Calculated properties

PET-OMat-S (machine-learned potential) run on TiRhPtCu (P-1) finished: GH = 93.64 GPa, Young's modulus E in the Hill approximation = 243.3 GPa, Poisson's ratio (Voigt–Reuss–Hill average) = 0.299, isotropic aggregate VP = 5.210 km/s, transverse sound velocity vt of the polycrystalline aggregate = 2.789 km/s, Debye temperature ΘD from the average sound velocity = 383.7 K
PET-OMat-S (machine-learned potential) run on Ba3ZrFe2O9 (P-3m1) finished: GH = 73.46 GPa, Young's modulus E in the Hill approximation = 183.6 GPa, elastic modulus C11 = 231.7 GPa, elastic modulus C12 = 74.79 GPa, elastic modulus C13 = 62.33 GPa, elastic modulus C33 = 236.6 GPa
MACE-MPA-0 (machine-learned potential) run on ZrNbFe2P2 (Pmn21) finished: GH = 113.9 GPa, Young's modulus E in the Hill approximation = 295.8 GPa, maximum zone-centre vibrational frequency of the computational cell = 402.3 cm⁻¹, energy relative to the composition-weighted average of ZrFeP and NbFeP in their Pnma forms = 8.057 meV atom⁻¹, Poisson's ratio (Voigt–Reuss–Hill average) = 0.298, isotropic aggregate VP = 7.315 km/s
SevenNet-0 (machine-learned potential) run on Fe3CoNi12 (Amm2) finished: GH = 59.68 GPa, Young's modulus E in the Hill approximation = 161.7 GPa, maximum zone-centre vibrational frequency of the computational cell = 307.1 cm⁻¹, energy relative to the composition-weighted average of CoNi3 and FeNi3 in their I4/mmm forms = 2.854 meV atom⁻¹, Poisson's ratio (Voigt–Reuss–Hill average) = 0.355, isotropic aggregate VP = 5.488 km/s
SevenNet-l3i5 (machine-learned potential) run on SrPbTa2O7 (C2) finished: GH = 19.12 GPa, Young's modulus E in the Hill approximation = 53.21 GPa, maximum zone-centre vibrational frequency of the computational cell = 836.5 cm⁻¹, energy relative to the composition-weighted average of Sr2Ta2O7 and Pb2Ta2O7 in their C2/m forms = -1.696 meV atom⁻¹, Poisson's ratio (Voigt–Reuss–Hill average) = 0.391, isotropic aggregate VP = 4.134 km/s
PET-OMAD-S+D3(BJ) (machine-learned potential) run on BaSeS (Cc) finished: GH = 8.33 GPa, Young's modulus E in the Hill approximation = 23.19 GPa, maximum zone-centre vibrational frequency of the computational cell = 284.4 cm⁻¹, energy relative to the composition-weighted average of BaS2 and BaSe2 in their C2/c forms = 26.43 meV atom⁻¹, Poisson's ratio (Voigt–Reuss–Hill average) = 0.391, isotropic aggregate VP = 3.125 km/s
PET-OMAD-S (machine-learned potential) run on Nb6TaMo (Cmcm) finished: GH = 29.45 GPa, Young's modulus E in the Hill approximation = 83.31 GPa, maximum zone-centre vibrational frequency of the computational cell = 226.2 cm⁻¹, energy relative to the composition-weighted average of Nb3Mo and Nb3Ta in their I4/mmm forms = -0.237 meV atom⁻¹, Poisson's ratio (Voigt–Reuss–Hill average) = 0.414, isotropic aggregate VP = 4.480 km/s
EAM (force field) run on Cu7Al6 (R-3m) finished: GH = 26.46 GPa, Young's modulus E in the Hill approximation = 73.09 GPa, elastic modulus C11 = 152.8 GPa, elastic modulus C12 = 84.10 GPa, elastic modulus C13 = 73.28 GPa, elastic modulus C33 = 156.4 GPa
HSE06 run on cesium auride oxide (P63/mmc) finished: GH = 2.60 GPa, Young's modulus E in the Hill approximation = 6.98 GPa, elastic modulus C11 = 13.70 GPa, elastic modulus C12 = 4.10 GPa, elastic modulus C13 = 1.41 GPa, elastic modulus C33 = 25.72 GPa
MACE-MPA-0 (machine-learned potential) run on Ti2Se3 (R-3c) finished: GH = 32.66 GPa, Young's modulus E in the Hill approximation = 84.71 GPa, elastic modulus C11 = 101.4 GPa, elastic modulus C12 = 47.85 GPa, elastic modulus C13 = 51.93 GPa, elastic modulus C33 = 123.0 GPa
MACE-MPA-0 (machine-learned potential) run on Fe6IrPtAl8 (I4/mmm) finished: GH = 96.22 GPa, Young's modulus E in the Hill approximation = 243.2 GPa, maximum zone-centre vibrational frequency of the computational cell = 359.5 cm⁻¹, energy relative to the composition-weighted average of Fe3PtAl4 and Fe3IrAl4 in their P4/mmm forms = -0.735 meV atom⁻¹, Poisson's ratio (Voigt–Reuss–Hill average) = 0.264, isotropic aggregate VP = 6.168 km/s
PET-OMat-S (machine-learned potential) run on LaIrNi2 (R3m) finished: GH = 29.66 GPa, Young's modulus E in the Hill approximation = 80.85 GPa, elastic modulus C11 = 212.4 GPa, elastic modulus C12 = 70.48 GPa, elastic modulus C13 = 45.91 GPa, elastic modulus C33 = 154.2 GPa